Computed values

W(110) clean surface, reaction AlHMe2 → AlMe2* + H* (dissociative adsorption), 1.13 nm² slab cell by RPBE//r2SCAN+rVV10 (remark: not checked against measurements) -> binding energy before reaction (negative if bound) -1.86 eV, reaction energy with the separated reactants as the zero of energy, to the product -1.91 eV, reaction energy ΔE, separated reactants → product, at the most favorable site found -1.98 eV
ZnO:Nb (P6₃mc) with [Nb] = 5.9×10²⁰ cm⁻³ (1.39% of Zn sites), q = 0 dopants in a periodic supercell, undoped-host r2SCAN lattice parameters, site symmetry Cs, scalar-relativistic by TASK on r2SCAN geometries (remark: not checked against measurements; another form is close in energy, and other methods may prefer it) -> ΔEV on doping (host-core aligned) -0.015 eV, unfolded weight at the valence band edge Ev 93 %, Nb share of the VB edge 0.0 %, VBM exchange splitting ΔEex (minority − majority) 0.001 eV, change in CBM energy due to doping, with the host atom cores as reference -0.048 eV, conduction-band-edge spectral weight after doping 98 %
Al2SbAs (P-4m2), O on As's site, an ordered alloy by HSE06 (remark: this method missed its lab check) -> maximum stable charge state 1 e, lowest stable defect charge state -1 e
rearranged form of amorphous SiO2 with OH, then modified (added HF: 4.1 per nm²), recoil ejection of SiF2(OH) from the surface, kick along the outward normal to the group SiF2(OH) as a whole, which has 1 Si-O bond to the surface and whose Si lies 2.76 Å below the highest atom, 1.45 nm² cell at 0 K, one trajectory after a recoil of 15.33 eV by r2SCAN molecular dynamics (remark: a learned potential made the glass) -> z(131.8 fs) − z(0) for SiF2(OH) 3.51 Å, z(200.8 fs) − z(0) for SiF2(OH) 4.00 Å, z(271.3 fs) − z(0) for SiF2(OH) 4.50 Å, z(343.3 fs) − z(0) for SiF2(OH) 5.00 Å, z(418.3 fs) − z(0) for SiF2(OH) 5.51 Å, z(494.8 fs) − z(0) for SiF2(OH) 6.00 Å
Ag (Fm-3m), dissolved Ca by PBEsol on r2SCAN geometries (remark: the same calculation in r2SCAN missed its lab check on differences between solutes) -> equilibrium Ea for diffusion via vacancies, from the ground-state site 1.48 eV
clean Mo(110) surface, N atom (in C2H6N; bonded to 2 C, and to 2 Mo of the surface) of reacted Ta(NMe2)5 (split into C8H24N4Ta (on Mo) and C2H6N (on Mo)), surface concentration Γ = 0.89 nm⁻² by r2SCAN ΔSCF on r2SCAN+rVV10 geometries (remark: not checked against measurements; other products may be lower) -> core-level N 1s binding-energy shift (relative to N bonded to 2 C and Ta in gaseous Ta(NMe2)5, a mean over 5 such atoms, after adding the adsorbate-free surface's work function) 0.22 eV, initial-state part of the N 1s shift (relative to N bonded to 2 C and Ta in gaseous Ta(NMe2)5, a mean over 5 such atoms, after adding the adsorbate-free surface's work function) 2.36 eV, final-state (screening) part of the N 1s shift (relative to N bonded to 2 C and Ta in gaseous Ta(NMe2)5, a mean over 5 such atoms, after adding the adsorbate-free surface's work function) -2.14 eV
In-Ga-Zn oxide (amorphous, 1:3:6 metal atomic ratio), O atom (bonded to 2 Ga and 1 Zn; 3.69 Å from the defect) at an O vacancy holding one H (charge +1; as H on metal; the missing O was bonded to 1 Ga and 3 Zn; nearest metals Ga at 1.7 Å, Zn at 2.0 Å, Zn at 2.1 Å, Zn at 2.6 Å and Zn at 3.4 Å) by HSE06 on r2SCAN geometries (remark: such values missed their lab check; a learned potential made the glass) -> ¹⁷O C_Q 6.30 MHz
the gas-phase dissociative electron attachment e⁻ + Cr(CO)4(CNMe) → Cr(CO)4 + CNMe⁻ (as loosely held pieces), CNMe: methyl isocyanide by ωB97M-V//ωB97X-D3(BJ) (remark: not checked against measurements) -> thermochemical threshold at 0 K 1.96 eV
hafnium zirconium oxide HfZrO4 (Pc, No. 7), Al–Ti complex (AlHf–TiHf), polar orthorhombic phase, Hf and Zr in alternate (001) planes, charge -2, spin 1/2, about C1 symmetry, nucleus: Zr with 7 O at 2.05 to 2.24 Å, 3.39 Å from the atom with the most spin by DD-PBE0 on HSE06 geometries -> integrated spin magnetization in the atom's Voronoi volume 0.003 electrons
amorphous In-Zn-O with In:Zn = 1:2, In atom (bonded to 6 O; 3.90 Å from the defect) at interstitial H (charge -1; as H on metal; nearest metals Zn at 1.6 Å, In at 1.9 Å, Zn at 2.1 Å, Zn at 2.6 Å and Zn at 3.2 Å) by r2SCAN (remark: not checked against measurements; a learned potential made the glass; usually not the lowest form at this charge; without the cell's charged background, about 0.2 eV higher per unit of positive charge; with the core hole its sign may differ) -> initial-state contribution to the In 1s binding energy shift from the average over In atoms in the defect-free film -0.10 eV, In 1s BE shift (initial state only, same atom, defective minus pristine) -0.07 eV
bare Ru(0001), surface Ru atom (bonded to 9 Ru, and to Pt of the adsorbate; level with the adsorbate-free surface's top heavy atom; one of 3 alike) beside intact adsorbed Pt(MeCp)Me3, coverage 0.99 per nm² by r2SCAN on r2SCAN+rVV10 geometries (remark: partly dissociated, with a bond stretched by over 18%; at best metastable, as a reacted form is lower) -> ground-state Bader charge of Ru 0.09 e, Bader charge of Ru with the core hole (hole charge included) -0.21 e
4H-SiC (P63mc, No. 186), As–P complex (AsSi–PSi), 4H polytype, charge 0, Cs symmetry, local vibrational mode: the highest of 2, mainly a stretch of C-P by r2SCAN (remark: the structure may be metastable in r2SCAN) -> harmonic wavenumber shift on replacing ¹²C with ¹³C at a neighboring site 1.68 Å from the defect P atom -32.8 cm-1
hydroxylated h-La2O3(0001) (10.0 OH nm⁻²), band of the O-H stretch of weakly hydrogen-bonded OH bonded to three La (the higher in wavenumber of 2 such; one mode per cell) at the reacting site before the step O-H* + O-HfCl3* → (O)2HfCl2* + HCl (earlier: HfCl4 binds at O-H and loses Cl as HCl), lateral cell size 1.2 nm² by rev-vdW-DF2 (remark: such values missed their lab check in r2SCAN+rVV10; one of several forms of this termination) -> ω_harm 3617 cm-1
amorphous HfO2 on amorphous InGaZn4O7, O atom (bonded to 1 H at 0.97 Å and 2 Hf at 2.13 to 2.18 Å; bonded to the added H; 4.4 Å into the amorphous HfO2 from the interface) at an O vacancy with added H (charge +3; 5.1 Å into the amorphous HfO2 from the interface) in a stack by PBEsol ΔSCF on HSE06 geometries (remark: atoms' shifts narrowly missed their lab check; one small model of the interface; includes a wider rearrangement of the stack; atoms move off their sites; the passivant doesn't stay bonded at the defect; the defect has rebonded away from its first site) -> O 1s XPS peak shift toward higher binding energy from the average position inside the amorphous HfO2 before the defect is introduced 1.97 eV, initial-state O 1s CLS vs. the mean line of the defect-free a-HfO2 interior 1.24 eV, final-state relaxation component of the oxygen 1s photoemission shift from the average line inside the amorphous HfO2 before the defect is introduced 0.73 eV
O interstitial in low-density amorphous InGaZnO4 (4.75 g/cm³), at a site where it rests at charge 0 as a peroxide ion, with O bonded to Ga at 1.90 Å, In at 2.28 Å, and O bonded to Zn at 2.15 Å, In at 2.25 Å, In at 2.26 Å by r2SCAN (remark: a learned potential made the glass; not checked against measurements, and a related check on crystals missed; the RPA puts such levels lower in energy; one site in one model; includes a lasting rearrangement of the glass) -> E_CBM - E(0/2−) 1.21 eV
AlCl3 adsorbed on Al-terminated Al3Ta(110) precovered with 8.6 F per nm², simulation cell of 1.4 nm² in the surface plane by r2SCAN+rVV10//rev-vdW-DF2 (remark: the same calculation in rev-vdW-DF2 missed its lab check on clean surfaces; the surface itself rearranges) -> chemisorption or physisorption energy (negative if bound) -1.43 eV
wurtzite AlN (P63mc), Pt on Al's site, charge +2, spin 1/2, about Cs symmetry, nucleus: Al with 4 N at 1.86 to 1.95 Å, 3.23 Å from the atom with the most spin, mean of 2 alike by r2SCAN on HSE06 geometries -> aluminum-27 nuclear quadrupole coupling eQV_zz/h 6.64 MHz, integrated spin magnetization in the atom's Voronoi volume 0.008 electrons
LaAlO3 (amorphous), reaction Al-O + NH3 → Al-NH2 + H-O of one molecule with one Al-O bond, at one 1.78 Å bond picked for a low transition state and for a low product, with the attacked Al bonded to 4 O, and the leaving O to 3 Al and 1 La at angles of 91°, 92° and 175° to the bond by r2SCAN+rVV10 (remark: this method missed its lab check on reaction energies; a learned potential made the glass; other bonds change too; the search is unsure in glasses with a metal) -> ΔG of reaction at 25 °C, 1 bar per gas 0.48 eV, ΔG of reaction at 400 °C, 1 bar per gas 1.14 eV, ΔG of reaction at 900 °C, 1 bar per gas 1.98 eV
monoclinic HfO2 (P21/c, No. 14), Sr–Cu complex (Sr_Hf–Cu_i), charge +2, spin 1/2, about C1 symmetry, nucleus: Hf with 7 O at 2.01 to 2.33 Å, 2.08 Å from the atom with the most spin by DD-PBE0 on HSE06 geometries (remark: the isotropic part lacks core polarization) -> isotropic hyperfine coupling constant of ¹⁷⁷Hf -26.1 MHz, axial part (A∥ − A_iso)/2 of the ¹⁷⁷Hf hyperfine tensor -0.78 MHz
wurtzite CdS (P63mc, No. 186), vanadium-on-Cd substitution, Δμi = 0 for all elements, relative to the elemental phases by HSE06 (remark: a hybrid suits this metal reservoir poorly; not checked against measurements) -> formation energy (EF = Eg/2) -1.32 eV, lowest-formation-energy charge state at midgap 1 e, defect formation energy at the valence band maximum (q = +1) -2.43 eV, defect formation energy at the valence band maximum (q = 0) -0.64 eV
rutile GeO2, vanadium-on-Ge substitution, most stable geometry for each charge state by HSE06 (remark: not checked against measurements) -> E(+/0) - E_VBM 0.74 eV, ∂(ε(+1/0) − E_VBM)/∂P -2 meV/GPa, d[EC − ε(+1/0)]/dP 54 meV/GPa
beta-Si3N4, Mg–Si complex (MgSi–SiN), on N bonded to 3 Si at 1.73 Å on average, magnetization 1 μB per cell at charge 0 and 0 μB per cell at charge -1, not the lowest-energy form at charge 0 by HSE06 (remark: it has rearranged away from the named sites) -> E(0/−) - E_VBM 3.50 eV, E_CBM - E(0/−) 2.26 eV
CO at the S site of a free-standing CdI2-type (1T) HfS2 monolayer by HSE06 (remark: the same atoms are lower as another defect; such values missed their lab check) -> E(2+/0) - E_VBM 1.14 eV, E_CBM - E(2+/0) 1.04 eV, vacuum-referenced (+2/0) charge transition level -5.92 eV
Ge-I, Ir at a substitutional site (IrGe), q = -1, without phonon-carrier scattering by PBEsol (partly with r2SCAN force constants) + T-matrix and Boltzmann transport (remark: the same calculation in r2SCAN missed its lab check on dopants that give free carriers; rough, as its electronic state depends on the k-points; the host's gap nearly or wholly closes in this functional; the force constants are rough; sensitive to a small gap between the defect's levels) -> defect concentration nd that lowers κL by 10% at 300 K 1.1e+18 cm^-3, defect concentration nd that lowers κL by 50% at 300 K 3.4e+19 cm^-3